Compound; Symmetry; System; Theory; Remark; Result; expt.
cubic CdTe; -; +2.4% uniaxial strain along [110], other dimensions held; revPBE+D3(BJ); -; calculated bandgap energy 0.67 eV; unstrained CdTe (zinc blende, F-43m): band gap = 1.5 eV
HfGeSi₄N₈; I4̄, no. 82; -; DFT (PBE); doubtful; mh* (harmonic average over directions) 2.311 m0; -
AgTe; F4̄3m, no. 216; -; DFT (PBEsol); without LO-TO splitting; ω_max(Γ) 148 cm⁻¹; -
Mg2Zn2S3Se; P3m1; -; DFT (PBE); without LO-TO splitting; ω_max(Γ) 369 cm⁻¹; -